First-principles data

With HISS+SOC, we obtain for Ta$_3$TeI$_7$ [No. 186] a theoretical band gap of 1.4 eV.

Calculations on a thin (001)-oriented layer of Sn$_2$In (with a thickness of about 7 Å) with PBEsol+SOC yield a theoretical band gap of 0.0 eV.